* 1T-VSe2 (P-3m1), Si substituting for Se, 1 in 18: rVV10 lattice parameter along the a axis 3.401 Å, unit cell dimension c 6.098 Å, ⟨dNN⟩ (dopant site, 3-fold coordination) 2.503 Å, ΔV/V (per-atom volumes) -2.126 %
* Si11C3 (Cm), Sb substituting for Si (site 7 of 11), 1 in 33: r2SCAN meta-GGA lattice parameter along the a axis 6.092 Å, lattice constant b 3.517 Å, unit cell dimension c 21.14 Å, ⟨dNN⟩ (dopant site, 4-fold coordination) 2.485 Å, ΔV/V (per-atom volumes) 1.112 %
* coloradoite (mercury(II) telluride), substitutional I impurity at the Te site (ITe), 12.5% I: r2SCAN meta-GGA lattice parameter along the a axis 6.655 Å, ⟨dNN⟩ (dopant site, 4-fold coordination) 3.183 Å, ΔV/V (per-atom volumes) 3.796 %
* TiWO5 (Pmm2), Ga substituting for Ti, 25% Ga: r2SCAN meta-GGA lattice parameter along the a axis 3.755 Å, lattice constant b 12.80 Å, unit cell dimension c 3.757 Å, ⟨dNN⟩ (dopant site, 2-fold coordination) 1.865 Å, ΔV/V (per-atom volumes) -1.569 %
* orthorhombic BaPbSn2O6 (Pmm2, orthorhombic), substitutional Sr impurity at the Ba site (SrBa), 1 in 4: r2SCAN meta-GGA lattice parameter along the a axis 4.100 Å, lattice constant b 8.195 Å, unit cell dimension c 4.114 Å, ⟨dNN⟩ (dopant site, 12-fold coordination) 2.868 Å, ΔV/V (per-atom volumes) -0.762 %
* tetragonal HfZr2Ru3 (P4/mmm, tetragonal), substitutional Nb impurity at the Hf site (NbHf), 1 in 4: r2SCAN meta-GGA lattice parameter along the a axis 3.239 Å, unit cell dimension c 9.742 Å, ⟨dNN⟩ (dopant site, 8-fold coordination) 2.769 Å, ΔV/V (per-atom volumes) -0.602 %
* Ni2SeS3, 2D form: HSE06 hybrid DFT lattice parameter along the a axis 6.663 Å, thickness t measured between outermost atomic centres 2.712 Å
* rhombohedral Y8Ge3SbTe4 (R-3m, rhombohedral): r2SCAN meta-GGA lattice parameter along the a axis 8.572 Å, unit cell dimension c 21.34 Å
* tetragonal FeCoAl2 (P4/mmm, tetragonal), substitutional Ga impurity at the Co site (GaCo), 1 in 8: DFT (PBEsol) lattice parameter along the a axis 4.006 Å, unit cell dimension c 2.875 Å, ⟨dNN⟩ (dopant site, 8-fold coordination) 2.573 Å, ΔV/V (per-atom volumes) 1.559 %
* cubic Rb2PdH6 (Fm-3m, cubic), substitutional Ba impurity at the Rb site (BaRb), 1 in 8: r2SCAN meta-GGA lattice parameter along the a axis 8.425 Å, ⟨dNN⟩ (dopant site, 12-fold coordination) 2.896 Å, ΔV/V (per-atom volumes) -3.513 %
* tetragonal Pd4NiAl5 (P4/mmm, tetragonal): r2SCAN meta-GGA lattice parameter along the a axis 2.998 Å, unit cell dimension c 15.27 Å
* hexagonal Co2Al5 (P63/mmc, hexagonal), substitutional Ir impurity at the Co site (IrCo) (12-fold site), 1 in 8: r2SCAN meta-GGA lattice parameter along the a axis 7.653 Å, unit cell dimension c 7.574 Å, ⟨dNN⟩ (dopant site, 12-fold coordination) 2.660 Å, ΔV/V (per-atom volumes) 1.734 %
* monoclinic Sr5Ca2 (C2/m, monoclinic), substitutional Ba impurity at the Ca site (BaCa), 1 in 8: r2SCAN meta-GGA lattice parameter along the a axis 13.35 Å, lattice constant b 5.945 Å, unit cell dimension c 9.518 Å, ⟨dNN⟩ (dopant site, 12-fold coordination) 4.297 Å, ΔV/V (per-atom volumes) 1.499 %
* CaLaSe2 (I41/amd), P substituting for Se, 1 in 16: r2SCAN meta-GGA lattice parameter along the a axis 6.032 Å, unit cell dimension c 12.03 Å, ⟨dNN⟩ (dopant site, 6-fold coordination) 2.924 Å, ΔV/V (per-atom volumes) -0.027 %
* tetragonal FeIr3AgRh11 (P4/mmm, tetragonal): r2SCAN meta-GGA lattice parameter along the a axis 3.826 Å, unit cell dimension c 15.25 Å
* V2CrB6 (P6/mmm), Ta substituting for V, 1 in 12: r2SCAN meta-GGA lattice parameter along the a axis 5.167 Å, unit cell dimension c 3.060 Å, ⟨dNN⟩ (dopant site, 12-fold coordination) 2.344 Å, ΔV/V (per-atom volumes) 1.247 %